Computed values

bare (110) face of RuAl, surface Ru atom (bonded to 6 Al and 4 Ru, and to Cl and Mo of the adsorbate; 0.1 Å above the adsorbate-free surface's top heavy atom) beside reacted MoCl5 (split into Cl4Mo (on Al and Ru) and Cl (on Al and Ru)), θ = 1.00 nm⁻² | RPBE ΔSCF on r2SCAN+rVV10 geometries (remark: its lab check passed, but had no case like this; other products may be lower) | Ru 3d5/2 binding energy shift relative to the substrate peak 0.10 eV